Computed values

Calculations on C14 MgIr$_2$ with r²SCAN yield a field gradient Vzz (Mg) of -0.12 ×10²¹ V/m², a field gradient's asymmetry (Mg) of 0.00, a quadrupole coupling size (Mg) of 0.600 MHz and a highest NQR line (Mg) of 0.180 MHz.
With r²SCAN, we obtain for Sc$_4$SnGeC$_2$ (P-6m2, #187) a field gradient Vzz (Sn) of -37.9 ×10²¹ V/m², a field gradient's asymmetry (Sn) of 0.00, a field gradient Vzz (Ge) of -26.1 ×10²¹ V/m², a field gradient's asymmetry (Ge) of 0.00, a quadrupole coupling size (Ge) of 124 MHz and a highest NQR line (Ge) of 20.6 MHz.
With r²SCAN, we obtain for CePtSn (Pnma, #62) a field gradient Vzz (Sn) of 9.39 ×10²¹ V/m² and a field gradient's asymmetry (Sn) of 0.15.
With r²SCAN+rVV10, we obtain for PbCdIn$_2$Cl$_6$ (P4mm, #99) a field gradient Vzz (Pb) of -6.57 ×10²¹ V/m², a field gradient's asymmetry (Pb) of 0.00, a field gradient Vzz (Cd) of -1.24 ×10²¹ V/m², a field gradient's asymmetry (Cd) of 0.00, a field gradient Vzz (In) of 0.57 ×10²¹ V/m² and a field gradient's asymmetry (In) of 0.09.